First-principles data

At the r²SCAN level, Cs2ZrGe3O9 [P63/m] shows a number of electrons in occupied 5p states per Cs atom of 5.9, a normalized first moment of the occupied Cs 5p projected density of states about the VBM of -6.01 eV, a number of electrons in occupied 4d states per Zr atom of 1.7, a normalized first moment of the occupied Zr 4d projected density of states about the VBM of -2.65 eV, a number of electrons in occupied 4s states per Ge atom of 0.5 and a normalized first moment of the occupied Ge 4s projected density of states about the VBM of -6.97 eV. At the r²SCAN+rVV10 level, C12H8Br2O4S2 [C2/c] shows a number of electrons in occupied 2p states per C atom of 2.5, a normalized first moment of the occupied C 2p projected density of states about the VBM of -6.50 eV, a number of electrons in occupied 1s states per H atom of 0.6, a normalized first moment of the occupied H 1s projected density of states about the VBM of -6.57 eV, a number of electrons in occupied 2p states per O atom of 4.1 and a normalized first moment of the occupied O 2p projected density of states about the VBM of -5.93 eV. At the r²SCAN level, CaLa3Ge2 [Pmc21] shows a number of electrons in occupied 5d states per La atom of 2.2, an occupied La 5d band center relative to the Fermi level of -1.61 eV, a number of electrons in occupied 4f states per La atom of 0.1, an occupied La 4f band center relative to the Fermi level of -1.17 eV, a number of electrons in occupied 4s states per Ge atom of 1.4 and an occupied Ge 4s band center relative to the Fermi level of -7.94 eV. According to r²SCAN+U, Co2Na2B12O21 [C2/c] has a number of electrons in occupied 3d states per Co atom of 7.2, a normalized first moment of the occupied Co 3d projected density of states about the VBM of -2.40 eV, a number of electrons in occupied 2p states per B atom of 1.1, a normalized first moment of the occupied B 2p projected density of states about the VBM of -6.11 eV, a number of electrons in occupied 2p states per O atom of 4.9 and a normalized first moment of the occupied O 2p projected density of states about the VBM of -4.23 eV. According to r²SCAN+rVV10, SnTa2Te4 [P21/c] has a number of electrons in occupied 5s states per Sn atom of 1.4, an occupied Sn 5s band center relative to the Fermi level of -8.35 eV, a number of electrons in occupied 5p states per Sn atom of 2.6, a number of electrons in occupied 5d states per Ta atom of 4.2, an occupied Ta 5d band center relative to the Fermi level of -2.93 eV and a number of electrons in occupied 5s states per Te atom of 1.8. According to r²SCAN+rVV10, GaTaOBr4 [C2] has a number of electrons in occupied 4s states per Ga atom of 1.9, a normalized first moment of the occupied Ga 4s projected density of states about the VBM of -3.08 eV, a number of electrons in occupied 4p states per Ga atom of 0.7, a normalized first moment of the occupied Ga 4p projected density of states about the VBM of -2.80 eV, a number of electrons in occupied 5d states per Ta atom of 2.7 and a normalized first moment of the occupied Ta 5d projected density of states about the VBM of -3.98 eV. At the r²SCAN+rVV10 level, MgSe [Pmmn] shows a number of electrons in occupied 4p states per Se atom of 5.4 and a normalized first moment of the occupied Se 4p projected density of states about the VBM of -1.33 eV. According to r²SCAN, GaPt2La2 [Cmmm] has a number of electrons in occupied 4s states per Ga atom of 1.3, an occupied Ga 4s band center relative to the Fermi level of -6.21 eV, a number of electrons in occupied 4p states per Ga atom of 2.0 and an occupied Ga 4p band center relative to the Fermi level of -1.92 eV.